DFT results

A surface Si atom (bonded to 3 Si, and to Ga of the adsorbate; 0.4 Å below the adsorbate-free surface's top heavy atom) beside intact adsorbed GaCl3 on bare Si(100) in the p(2×2) buckled-dimer reconstruction (coverage 0.85 per nm²) was studied in r²SCAN+rVV10 (remark: partly dissociated, with a bond stretched by over 18%; at best metastable, as a reacted form is lower), where its minimum bond distance r_min(Si–Si) equals 2.34 Å, its largest bond length d(Si–Si) equals 2.41 Å and its Si–Ga bond length to the adsorbate equals 2.40 Å.

A surface Si atom (bonded to 2 Si and 4 Ti, and to B of the adsorbate; level with the adsorbate-free surface's top heavy atom) beside intact adsorbed BF3 on pristine (001) facet of C54-type TiSi2 (coverage 0.64 per nm²) was studied in r²SCAN+rVV10 (remark: the thin slab distorts; the surface is metastable, as it has a lower form), where its minimum bond distance r_min(Si–Si) equals 2.51 Å, its largest bond length d(Si–Si) equals 2.52 Å, its smallest bond length d(Si–Ti) equals 2.60 Å, its max. Si-Ti bond distance equals 2.85 Å and its Si–B bond length to the adsorbate equals 2.06 Å.